According to r²SCAN shifted to the HSE06 gap, TiCoBeGa (F-43m) has a direct absorption at 589 nm of 110 per μm and an efficiency of an ideal solar cell 0.5 μm thick by direct absorption of 8.0 %.
According to r²SCAN, LaMgCu2 (Pmmn) has an interband ε2 (3 eV) of 8.9 and an interband ε2 (5 eV) of 7.6.
According to r²SCAN, Mg2InCr3S8 (R-3m) has a gap slope with pressure of 6.5 meV/GPa, a theoretical gap slope with log volume of -0.54 eV, a log moment slope with log volume of 0.38 and a hydrostatic bulk modulus of 82.4 GPa.
At the r²SCAN+U level, Ba3PaPu2O9 (C2/m) shows a theoretical band gap of 0.40 eV.